- Heusler HfCo2Ga, neutral cobalt on the hafnium site (Co_Hf), cell size N_atoms = 32: DFT-LDA density of states within about 0.4 eV of the Fermi level 0.790 states/eV per atom, spin polarisation near the Fermi level -1.06 %, net spin moment of the cell 6.9 μB, largest spin moment on one atom 1.066 μB